First-principles data

r²SCAN+rVV10 gives the reaction HBr(g) → HBr(surface, split or whole) on SrO-ended tetragonal SrTiO$_3$(001) after HBr adsorption at 7.4 per nm² on the bare surface (lateral cell area of 1.21 nm²) (remark: not checked against measurements; a rebuilt layer, which a real surface needn't reach) a mean energy of reaction for building up this coverage from zero of -2.04 eV and a mean ΔE$_{rxn}$ from 5.0 nm⁻² up to this coverage of -1.54 eV.

HSE06 ΔSCF on r²SCAN+rVV10 geometries predicts that a surface O atom (bonded to 2 Hf, and to Si of the adsorbate; 0.1 Å above the adsorbate-free surface's top heavy atom) beside reacted SiF4 (split into F3Si (on Hf and O) and F (on Hf)) on pristine (001) facet of m-HfO$_2$ (adsorbed at an areal density of 0.95/nm²) (remark: its lab check passed, but had no case like this; the surface is metastable, as it has a lower form; other products may be lower) has an O 1s core ionization energy (relative to the vacuum level of the surface with no adsorbate, calibrated using one experimental peak) of 538.07 eV and an O 1s BE shift from the substrate signal of 2.03 eV.

DD-r²SCAN gives a Zn-on-Al substitution next to the Al vacancy in wurtzite AlN [P6$_3$mc] (lowest-energy configuration for each charge state) (remark: the spin is unsure; the pair may not be bound; its two charges lie on unlike sites or axes; not checked against measurements) a transition level ε(−1/−2) measured from the VBM of 2.85 eV, a pressure coefficient of the (-1/-2) transition level relative to the valence band maximum of 3 meV/GPa and a rate of change with pressure of E$_C$ − E$_T$ for the (-1/-2) level of 41 meV/GPa.

ωB97M-V/C-PCM//B3LYP-D4 gives the aqueous SiF$_3$-OSi(OH)$_3$ + H$_2$O$_2$ reaction (Si–O cleaved, etchant O–O bond preserved, SiO$_2$ cluster model) (associative attack at 1 molar etchant, with 3 more water molecules included explicitly) (remark: this method missed its lab check) a largest free energy barrier at 25 °C measured from the reactants or any preceding minimum of 64.6 kJ mol⁻¹ and a log10 of the Eyring rate constant per bond (s⁻¹) at 25 °C and 1 M etchant of 1.5.

r²SCAN gives an O atom (bonded to 1 In and 2 Ga; 3.73 Å from the defect) at an O vacancy holding two H (charge +2; as one H on metal and a hydroxyl; the missing O was bonded to 3 Ga; nearest metals Ga at 1.8 Å, Ga at 2.1 Å, Ga at 2.1 Å, Ga at 3.1 Å and Ga at 3.6 Å) in amorphous In-Ga oxide (In:Ga = 1:5) (remark: such values missed their lab check; a learned potential made the glass) a ¹⁷O QCC (C_Q) of 5.98 MHz and an electric-field-gradient (EFG) asymmetry η of 0.33.

HSE06-D3(BJ)//r²SCAN+rVV10 predicts that the reaction AlCl3(g) → AlCl2* + Cl* (dissociative adsorption; AlCl2 goes to the C atom and Cl to the Si atom) at two bonded surface atoms (bare Si and bare C) on otherwise H-covered 4H-SiC(11-20) (1.07 nm² cell) (remark: its k-points omit Γ, so the gap may be too wide) has a calculated HOMO–LUMO gap of the thin slab before reaction (including surface states) of 2.69 eV, a pre-reaction HOMO level of the slab relative to E$_{vac}$ of -5.43 eV, an energy of the slab's lowest unoccupied state relative to the vacuum level before reaction of -2.74 eV and a calculated post-reaction bandgap of the thin slab with surface states included and the products still adsorbed of 4.47 eV.

HSE06 on r²SCAN geometries predicts that an O atom (bonded to 4 Zn; 3.32 Å from the defect) at interstitial H (charge -1; as H on metal; nearest metals Zn at 1.6 Å, Zn at 1.7 Å, Zn at 2.7 Å, Zn at 2.9 Å and Zn at 3.0 Å) in amorphous Ga-Zn oxide (Ga:Zn = 1:5) (remark: such values missed their lab check; a learned potential made the glass; usually not the lowest form at this charge; includes a lasting rearrangement of the glass; the sign means little, as η is near 1) has a ¹⁷O QCC (C_Q) of 2.68 MHz.

r²SCAN predicts that an In atom (bonded to 6 O; 2.76 Å from the defect) at interstitial H (charge +1; as a hydroxyl; nearest metals In at 2.5 Å, In at 2.5 Å, In at 2.8 Å, In at 3.0 Å and In at 3.3 Å) in a-InGaZnO (In:Ga:Zn = 4:1:1) (remark: not checked against measurements; a learned potential made the glass; without the cell's charged background, about 0.2 eV higher per unit of positive charge; with the core hole its sign may differ) has an initial-state ΔBE(In 1s) vs. the In mean in the defect-free film of -0.33 eV and an initial-state chemical shift of the In 1s XPS binding energy from the same atom's defect-free value of 0.25 eV.

HSE06 predicts that an O vacancy with added H near the interface of Al2O3 on As-terminated In0.5Ga0.5As(001) (2.8 Å into the amorphous Al2O3 from interface 1, the upper As-terminated (001) face of In0.5Ga0.5As against Al2O3) (remark: one site in one model; this method missed its lab check) has an a$_{iso}$ (27Al, atom with the most spin, q = 0) of 760.6 MHz.

ωB97X-D3(BJ) predicts that the gas-phase ligand exchange Hf(N(CH3)2)3Cp + AlH3 → HfH(N(CH3)2)3 + AlH2Cp has a d(Hf–H) of the new bond in the first product of 1.90 angstrom, a Mayer bond index for the Hf-H bond formed in the first product of 0.98, a Hirshfeld charge q(Hf) in the first product of 0.61 e, a r(Al–C) for the bond formed in the second product of 2.23 angstrom, a BO_Mayer(Al–C) of the new bond in product 2 of 1.88 and a Hirshfeld charge on Al in the second product of 0.40 e.

r²SCAN+rVV10 predicts that the band of the symmetric C-H stretch of CH3 bonded to C (6 modes per cell) at the reacting site after the step O-H* + Hf(NEt2)4 → O-Hf(NEt2)3* + HNEt2 on α-cristobalite SiO2(101) with 4.9 single silanols per nm² (1.6 nm² cell) (remark: such values missed their lab check in r2SCAN+rVV10; the product may have lower forms) has a ν̃_harm of the band's lowest-wavenumber component of 3010 1/cm and a ν̃_harm of the band's highest-wavenumber component of 3020 1/cm.

PBE0-D3(BJ)//ωB97X-D3(BJ) gives the product complex of the gas-phase reaction Hf(N(CH3)2)3Cp + SiH(NH2)3 → HfH(N(CH3)2)3 + Si(NH2)3(cyclo[CHCHCHCHCH]) (singlet; second reactant: a molecular model of a hydride on nitride; surface modeled: silicon nitride) (remark: not checked against measurements) a ΔH_298 with respect to the isolated reactants of 63.2 kJ mol⁻¹.